Computed values

PET-MAD-S 1.6 (machine-learned potential) run on rhombohedral AlGa₅InSb₇ (space group R3m), +2.4% biaxial strain in the (10-10) plane finished: cell volume per atom = 31 A^3/atom
DFT (LDA) run on monoclinic MoHfO₅ (space group C2/m), Cm order with 86% unlike pairs (remark: doubtful: it includes the strain energy of another functional's geometry) finished: configurational energy (Pm ordering taken as zero) = -68.81 meV per atom
DFT-PBE run on Pt6PbSi2 (space group P-6) finished: near-Fermi-level density of states (DOS, window half-width ≈ 0.2 eV) = 0.200 states/eV per atom
DFT-PBE run on rhombohedral InBBi₂ (space group R3m), on the lattice of InBSb2 finished: near-Fermi-level density of states (DOS, window half-width ≈ 0.2 eV) = 0.258 states/eV per atom, ⟨vF⟩ = 5.085 10⁵ m/s
DFT-PBEsol run on hexagonal Sc₂F₃Cl₃ (space group P-6m2) finished: electron band mass = 1.52 m_0
PBE+U run on Na2CoMnO4 (space group P2/c) finished: cell volume per atom = 11 A^3/atom
DFT-PBE run on tetragonal ZnPb₂N₂ (space group I4/mmm), at 10 GPa finished: cell volume per atom = 16 A^3/atom
PBE+D4 run on In5As4Sb (space group I-4m2), +2.25% shear strain between [100] and [001] finished: strain energy per atom = 1.455 meV per atom, shear stress component = 0.702 GPa